ZnSb2S (space group R3m) by PBEsol+D3 -> elastic tensor component C33 62.07 GPa, elastic tensor component C44 11.16 GPa, ν_H 0.325
Pb5Sb2OTe (space group P4/mmm) by PBEsol -> elastic tensor component C33 113.9 GPa, elastic tensor component C44 9.67 GPa, ν_H 0.323, polycrystalline P-wave velocity 2.963 km/s, transverse elastic wave velocity in the polycrystal 1.515 km/s, elastic Debye temperature θ_D 163.8 K
CaRh3GaGe (space group P-6m2) by PBEsol -> elastic tensor component C33 284.4 GPa, elastic tensor component C44 85.86 GPa, direction-averaged ω_p 5.509 eV, ħω_p,ab 2.993 eV, ω_p ∥ c 8.552 eV, direction-averaged ρλ 11.64 10⁻¹⁶ Ω m²
Cs3Ag2I (space group P4/mmm) by PBEsol -> elastic tensor component C33 15.38 GPa, elastic tensor component C44 7.55 GPa, ν_H 0.236, polycrystalline P-wave velocity 1.992 km/s, transverse elastic wave velocity in the polycrystal 1.172 km/s, elastic Debye temperature θ_D 110.8 K